Calculated properties

bare Mo(110), band of the antisymmetric deformation of CH3 bonded to Al (mixed with the antisymmetric deformation of CH3 bonded to Al and Mo; 2 modes per cell) at the reacting site after the step AlMe3 → AlMe2* + Me*, 1.1 nm² cell
functional: r²SCAN+rVV10
remark: not checked against measurements; the product may have lower forms
infrared intensity (per cell, field normal to the surface): 2.0 km/mol